DFT results

We ran HSEsol on SrNiRuGe2 (space group F222, orthorhombic) and found that its density of states within about 0.4 eV of the Fermi level is 0.260 states/eV per atom.
When a (010)-oriented surface of La3Pt2Ge4 (space group C2/m, monoclinic) (film thickness 8.7 Å) is calculated with HSE06 (remark: doubtful: it includes the strain energy of another functional's geometry), the surface energy is 1.23 J/m2.
We ran PET-OMat-S (machine-learned potential) on ordered Ga0.75Al0.25P0.25As0.75 (space group Pmm2, orthorhombic) and found that its volume is 23.0 Å³/atom.
When Ta6NbWC8 (space group Immm) is calculated with TM, the density of states within about 0.4 eV of the Fermi level is 0.335 states/eV per atom.
We ran MACE-MPA-0 (machine-learned potential) on neutral Cu on the Ni site in BaNiCu2 (space group R3m, rhombohedral) (32-atom supercell, referenced to the pure elements) and found that its formation energy is -0.01 eV.
When ordered Sn0.5Ge0.25Si0.25 (space group P21/m, monoclinic) is calculated with SevenNet-0+D3(BJ) (machine-learned potential), the formation energy is 0.10 eV/atom.
When Nb3Mo9S6AsSe17 (space group P31m, trigonal) is calculated with GFN1-xTB (tight binding), the density of states within about 0.4 eV of the Fermi level is 0.469 states/eV per atom.
We ran HSE12 on Zn substituting for Ga (site 2 of 3) in MgAg2Ga5 (space group Pbam) (1 in 20) and found that its density of states within about 0.4 eV of the Fermi level is 0.256 states/eV per atom.
When the (010) surface of Ti4Mo (space group P21/m) (8.7 Å film) is calculated with r2SCAN, the density of states within about 0.2 eV of the Fermi level is 1.316 states/eV per atom.
When Se at the O position (4-fold site) in orthorhombic lanthanum titanium trioxide (substituted fraction x = 1/24) is calculated with HSE06, the density of states within about 0.4 eV of the Fermi level is 0.334 states/eV per atom.
When Cl at the Se position (site 1 of 3) in Ta5Se8 (space group C2/m, monoclinic) (substituted fraction x = 1/16) is calculated with r2SCAN, the lattice constant a is 12.24 Å, the lattice constant b is 7.302 Å, the lattice constant c is 8.620 Å, the mean distance from the doped site to its 4 nearest neighbours is 2.814 Å and the change in volume per atom is 0.089 %.
We ran r2SCAN on a (10-10)-oriented surface of LaCoZn (space group P-62m, hexagonal) (film thickness 18.2 Å) and found that its work function is 2.69 eV.
We ran BEEF-vdW on a (101)-oriented surface of Ba3Ni2O6 (space group I4/mmm, tetragonal) (film thickness 11.4 Å) and found that its work function is 4.45 eV.
We ran PBEsol on ordered Ta1.5Nb1.5W2Mo2 (space group Cmmm, orthorhombic) and found that its bulk modulus is 253 GPa.
We ran PET-OMAD-S+D3(BJ) (machine-learned potential) on ordered Mg0.5Zn0.5Te (space group Pmn21, orthorhombic) and found that its formation energy is -0.52 eV/atom.
We ran r2SCAN on a (10-10)-oriented surface of IrNi5 (space group P-62m, hexagonal) (film thickness 15.0 Å) (remark: doubtful: it includes the strain energy of another functional's geometry) and found that its surface energy is 2.28 J/m2.
We ran LDA on the (100) surface of Rb4IrO4 (space group I4/m) (8.2 Å film) (remark: not the ground state) and found that its electron affinity is 1.06 eV.
When CaZrO3 (space group R3c) is calculated with rigid-ion Morse (force field), the shear modulus (Hill average) is 87.68 GPa, the Young's modulus (Hill average) is 227.1 GPa, the elastic constant C11 is 314.5 GPa, the elastic constant C12 is 138.1 GPa, the elastic constant C13 is 137.2 GPa and the elastic constant C33 is 227.4 GPa. As measured, CaZrO3 (Pnma) has a Young's modulus of 180 GPa (ceramic).
We ran r2SCAN on Sc2AlNbO7 (space group Cm, monoclinic) and found that its formation energy is -3.40 eV/atom.
When the (001) surface of Pt7Ag4 (space group C2/m) (6.7 Å film) is calculated with SG4, the density of states within about 0.2 eV of the Fermi level is 1.099 states/eV per atom.
When Mg3PtPd2 (space group P4/mmm, tetragonal) is calculated with PBEsol, the volume is 15.4 Å³/atom.
When a neutral Hf vacancy (site 3 of 3) in Hf3S4Te2 (space group P3m1) (36-atom cell, from the pure elements) is calculated with MS-B86bl (remark: doubtful: it includes the strain energy of another functional's geometry), the formation energy is 4.20 eV.
We ran PBEsol on a (110)-oriented surface of SrYAgSSe2 (space group Cmcm, orthorhombic) (film thickness 7.8 Å) and found that its calculated band gap is 1.78 eV.
When Cr at the Ti position in ZrTiMoCu (space group F-43m, cubic) (substituted fraction x = 1/8) is calculated with r2SCAN, the density of states within about 0.4 eV of the Fermi level is 0.739 states/eV per atom, the spin polarisation near the Fermi level is 7.82 % and the largest spin moment on one atom is 3.053 μB.
When the (001) surface of BiRhO3 (space group Pnma) (10.6 Å film) is calculated with r2SCAN (remark: doubtful: the cells may differ in a second way, such as a distortion that only some of them made, so their differences needn't come from the stated change), the ionization energy is 4.77 eV.
When Sr at the U position (18-fold site) in UCo4B (space group P6/mmm, hexagonal) (substituted fraction x = 1/6) is calculated with r2SCAN (remark: doubtful), the density of states within about 0.4 eV of the Fermi level is 0.862 states/eV per atom, the spin polarisation near the Fermi level is -54.51 %, the net spin moment of the cell is 11.96 μB and the largest spin moment on one atom is 2.304 μB.
When a neutral H interstitial in KLiRhF6 (space group P312) (27-atom cell) is calculated with PBEsol, the calculated widest gap near the Fermi level is 1.883 eV and the calculated gap between filled and empty levels is 0.000 eV.
When neutral Pd on the Nb site (site 2 of 4) in Nb4IrPd3Si4 (space group Pm, monoclinic) (24-atom supercell, referenced to the pure elements) is calculated with r2SCAN, the formation energy is 0.98 eV.
When Sr at the Ba position in Ba2Mg17 (space group R-3m, rhombohedral) (substituted fraction x = 1/4) is calculated with AM05, the density of states within about 0.4 eV of the Fermi level is 0.506 states/eV per atom.
We ran r2SCAN on a (11-20)-oriented surface of Mg4Ag3Ge (space group R-3m, rhombohedral) (film thickness 4.7 Å) and found that its surface energy is 0.80 J/m2.
When Co at the Pt position in L12-ordered Fe3Pt (substituted fraction x = 1/8) is calculated with PBEsol, the density of states within about 0.4 eV of the Fermi level is 1.279 states/eV per atom, the spin polarisation near the Fermi level is -25.21 %, the net spin moment of the cell is 65.62 μB and the largest spin moment on one atom is 2.608 μB.
When Mg4TeS3 (space group Amm2) is calculated with HSE06, the shear modulus (Hill average) is 11.59 GPa, the Young's modulus (Hill average) is 32.11 GPa, the Poisson's ratio (Hill average) is 0.385, the longitudinal speed of sound in a polycrystal is 4.921 km/s, the transverse speed of sound in a polycrystal is 2.129 km/s and the elastic Debye temperature is 241.5 K.